rVV10 predicts that the Se$_\text{Te}$ defect (site 2 of 6) in BiSb$_2$GaTe$_6$ (P1) (1/18 substitution) (remark: doubtful: the cells may differ in a second way, such as a distortion that only some of them made, so their differences needn't come from the stated change) has a lattice parameter along the a axis of 4.357 angstrom, a unit cell dimension b of 7.540 angstrom, a lattice constant c of 10.56 angstrom, a mean dopant–nearest-neighbour distance of 2.499 angstrom and a change in average atomic volume of 1.040 %. HISS gives the (010) surface of Cs2WO2F4 (C2/m) (12.3 Å film) an ionisation energy of 7.54 eV.